Computed values

Al1 As1 Na3 P1 in C2/m
functional: HSE06
remark: doubtful: it includes the strain energy of another functional's geometry
excess enthalpy over a mechanical mixture of Ibam Na₃AlAs₂ and Ibam Na₃AlP₂: 1.445 meV per atom